DFT results

| compound | symmetry | method | remark | softest optical mode frequency at q = 0 (negative if unstable) [1/cm] |
|---|---|---|---|---|
| V₂MnAl intermetallic | P4₂/mmc, tetragonal | PET-OMat-S (machine-learned potential) | - | 115.8 |
| C₈H₆I₄ | P1̄, triclinic | rVV10 | - | 28.15 |
| Ca2N | R-3m | rVV10 | - | 166.8 |
| V₅CuOs₄ intermetallic | P4/mmm, tetragonal | DFT-PBEsol | - | 60.18 |
| IrCo₄Pt₂ intermetallic | R3m, rhombohedral | MACE-MPA-0 (machine-learned potential) | - | 45.11 |
| CaRh₃Ga₂ intermetallic | P6/mmm, hexagonal | DFT (LDA) | - | 47.98 |
| Fe₂PtPd₄Ni₅ intermetallic | Pm, monoclinic | EAM (force field) | - | 54.17 |
| Ti₅WCo₄ intermetallic | P4/mmm, tetragonal | DFT-PBEsol | - | 56.05 |
| Y3Li4Ge4 | Immm | MACE-MPA-0 (machine-learned potential) | - | 50.70 |
| Sc₆Zn₆SnPb₂ intermetallic | C2/m, monoclinic | SevenNet-l3i5 (machine-learned potential) | - | 26.90 |
| Sn₂CdBi₂ intermetallic | I4/mmm, tetragonal | DFT-PBEsol | - | -60.48 |
| Ag₆O₂ClBr | Cmmm, orthorhombic | DFT (r2SCAN) | doubtful | -54.15 |
| tantalum cobalt nickel silicide (Ta₂Co₃NiSi₄) | P4̄m2, tetragonal | PET-OMat-S (machine-learned potential) | - | 80.17 |
| NiB₂SiO₆ | R3̄, rhombohedral | CHGNet 0.3.0 (machine-learned potential) | - | 180.8 |
| titanium palladium nickel boride (Ti₂Pd₄Ni₂B) | I4/mmm, tetragonal | DFT-PBEsol | - | 27.25 |
| Ta₂W₂Ir intermetallic | I4/mmm, tetragonal | DFT-PBEsol | - | 98.20 |